Computed values

At the r2SCAN+rVV10 level, the (10-12) surface of T2-MgAl2C2 (P-3m1) shows an E_surf of 1.94 J/m^2.

According to r2SCAN+rVV10, a (10-11)-oriented surface of strontium aluminum oxide Sr3Al2O6 (R-3) (remark: may be polar) has an E_surf of 1.57 J/m^2.

At the r2SCAN+rVV10 level, an Ag2HgGeTeS3(1 1 0) slab (Cm) shows an E_surf of 0.42 J/m^2.

At the r2SCAN+rVV10 level, the (010) surface of TiO2-II (Pbcn) shows an E_surf of 1.33 J/m^2. In experiments on TiO2 (rutile, P42/mnm), the mean surface energy is 2.2 J/m² (surface enthalpy).

At the r2SCAN level, a (1 0 3)-oriented surface of zirconium titanium nitride Zr2TiN (Immm) shows an E_surf of 1.78 J/m^2.

At the r2SCAN level, an ordered Hf0.5Ti0.5N(1 1 0) slab (P4/mmm) shows an E_surf of 1.55 J/m^2.

At the r2SCAN level, a (1 1 0)-oriented surface of YAG (Y3Al5O12) (Ia-3d) shows an E_surf of 2.31 J/m^2.

At the r2SCAN+rVV10 level, a (1 0 3)-oriented surface of magnesium cadmium zinc telluride MgCdZn2Te4 (I-42m) shows an E_surf of 0.54 J/m^2.